TASK gives interstitial H near the interface of nitrided SiO2 on the polar faces of 4H-SiC (1.5 Å into the amorphous SiO2 from interface 1, the Si face, (0001), of 4H-SiC against nitrided SiO2, bonded to 1 C at charge +2, bonded to 1 C at charge -1) (remark: one site in one model; includes a wider rearrangement of the stack; the same calculation in HSE06 missed its lab check) a Fermi level above the 4H-SiC VBM at which charge states 0 and -1 have equal formation energy of 2.58 eV.